First-principles data

## amorphous InGaZnO4 quenched at 270 K/ps, nearest metal to an H on metal at an O vacancy holding one H (charge -1; with two electrons trapped on metals)
LAK ΔSCF on r2SCAN geometries results
remark: not checked against measurements; a learned potential made the glass; most sites may ionize in a larger cell; most sites include a lasting rearrangement of the glass; most sites are probably less stable than at charge +1
intersite spread in the chemical shift of the Zn 2p photoelectron binding energy (1σ, restricted to the 7 sites where that atom is Zn): 0.23 eV